First-principles data

Crystal & Space group & Case & Theory & Result & expt. \\
\hline
alpha-Si3N4 & P31c & gap: HSE06, wavelength: 589, thickness: 500 & r²SCAN with independent particles and HSE06's gap & polarization anisotropy of the absorption onset 0.02 eV; optical absorption coefficient α at 589 nm 0.00 per μm; theoretical maximum solar cell efficiency for a film 500 nm thick 0.0 %; electronic contribution to the relative permittivity at the independent-particle level 3.83; ν$_{d}$ 54.5 & Si3N4 (amorphous): electronic permittivity 3.8 \\
Al$_{6}$Au$_{5}$HgLiMg$_{11}$O$_{24}$ & P2/m & - & r²SCAN with independent particles and HSE06's gap & polarization anisotropy of the absorption onset 2.19 eV; electronic contribution to the relative permittivity at the independent-particle level 4.98; theoretical maximum solar cell efficiency for a film 500 nm thick 10.3 %; optical absorption coefficient α at 589 nm 0.00 per μm & - \\
Mg3CdZn4Si6As12S2 & P1 & gap: own, wavelength: 589, thickness: 500 & r²SCAN with independent particles and r²SCANh's gap & polarization anisotropy of the absorption onset 0.07 eV; optical absorption coefficient α at 589 nm 0.00 per μm; theoretical maximum solar cell efficiency for a film 500 nm thick 11.2 %; electronic contribution to the relative permittivity at the independent-particle level 8.48 & - \\
Rh2O3(II)-type ferric oxide & - & gap: HSE06, wavelength: 193, thickness: 500 & r²SCAN+U with independent particles and HSE06's gap & polarization anisotropy of the absorption onset 0.11 eV; optical absorption coefficient α at 193 nm 107.50 per μm; theoretical maximum solar cell efficiency for a film 500 nm thick 2.8 %; electronic contribution to the relative permittivity at the independent-particle level 5.86; ν$_{d}$ 10.3 & Fe2O3 (α, R-3c): electronic permittivity 6.7 (along c, 298 K, infrared-active phonon modes) \\
sodium niobate (NaNbO$_{3}$) & R$\bar{3}$ & gap: HSE06, wavelength: 589, thickness: 500 & r²SCAN with independent particles and HSE06's gap & polarization anisotropy of the absorption onset 0.01 eV; optical absorption coefficient α at 589 nm 0.00 per μm; theoretical maximum solar cell efficiency for a film 500 nm thick 0.0 %; electronic contribution to the relative permittivity at the independent-particle level 3.82; ν$_{d}$ 32.0 & - \\
monoclinic MoFeO3 & C2/m & - & r²SCAN+U with independent particles and r²SCAN+U's gap & polarization anisotropy of the absorption onset 0.14 eV; optical absorption coefficient α at 589 nm 13.69 per μm; theoretical maximum solar cell efficiency for a film 30 nm thick 10.0 % & - \\
MgWO4 & C2/m & gap: own, wavelength: 589, thickness: 500 & r²SCAN with independent particles and r²SCANh's gap & polarization anisotropy of the absorption onset 0.44 eV; optical absorption coefficient α at 589 nm 0.00 per μm; theoretical maximum solar cell efficiency for a film 500 nm thick 0.0 %; electronic contribution to the relative permittivity at the independent-particle level 4.07; ν$_{d}$ 24.3 & - \\
LaO$_{12}$Ti$_{7}$ & P1 & gap: own, wavelength: 589, thickness: 30 & r²SCAN+U with independent particles and r²SCAN+U's gap & polarization anisotropy of the absorption onset 0.09 eV; optical absorption coefficient α at 589 nm 18.15 per μm; theoretical maximum solar cell efficiency for a film 30 nm thick 10.9 %; electronic contribution to the relative permittivity at the independent-particle level 7.94 & - \\
orthorhombic gallium(III) selenide & - & - & r²SCAN with independent particles and HSE06's gap & polarization anisotropy of the absorption onset 0.89 eV; electronic contribution to the relative permittivity at the independent-particle level 7.20; theoretical maximum solar cell efficiency for a film 500 nm thick 20.3 %; optical absorption coefficient α at 589 nm 1.26 per μm & Ga2Se3 (phase not stated): electronic permittivity 8.9 \\
Ga$_{2}$Ge$_{2}$SSe & P3m1 & - & r²SCAN+D4 with independent particles and HSE06's gap & polarization anisotropy of the absorption onset 1.34 eV; theoretical maximum solar cell efficiency for a film 500 nm thick 17.6 %; electronic contribution to the relative permittivity at the independent-particle level 8.60; optical absorption coefficient α at 589 nm 2.52 per μm & - \\
BaNa$_{2}$Nb$_{4}$O$_{8}$ & P6$_{3}$/mmc & - & r²SCAN+rVV10 with independent particles and HSE06's gap & polarization anisotropy of the absorption onset 0.15 eV; electronic contribution to the relative permittivity at the independent-particle level 7.58; theoretical maximum solar cell efficiency for a film 500 nm thick 16.2 %; optical absorption coefficient α at 589 nm 0.98 per μm & - \\
AlAuMg$_{2}$O$_{4}$ & P2/m & - & r²SCAN with independent particles and HSE06's gap & polarization anisotropy of the absorption onset 2.28 eV; electronic contribution to the relative permittivity at the independent-particle level 4.86; theoretical maximum solar cell efficiency for a film 500 nm thick 5.2 %; optical absorption coefficient α at 589 nm 0.00 per μm & - \\
CuFeO$_{6}$Sm$_{2}$ & P2$_{1}$/c & - & r²SCAN+U with independent particles and r²SCAN+U's gap & polarization anisotropy of the absorption onset 0.08 eV; electronic contribution to the relative permittivity at the independent-particle level 10.40; optical absorption coefficient α at 589 nm 19.97 per μm; theoretical maximum solar cell efficiency for a film 50 nm thick 16.3 % & - \\
O$_{3}$TiV & R$\bar{3}$ & - & r²SCAN+U with independent particles and r²SCAN+U's gap & polarization anisotropy of the absorption onset 0.00 eV; electronic contribution to the relative permittivity at the independent-particle level 9.43; optical absorption coefficient α at 589 nm 33.03 per μm; theoretical maximum solar cell efficiency for a film 30 nm thick 17.7 % & - \\
CuSSbTe & Pnma & - & r²SCAN with independent particles and HSE06's gap & polarization anisotropy of the absorption onset 0.25 eV; electronic contribution to the relative permittivity at the independent-particle level 15.89; theoretical maximum solar cell efficiency for a film 30 nm thick 15.4 %; optical absorption coefficient α at 589 nm 36.42 per μm & - \\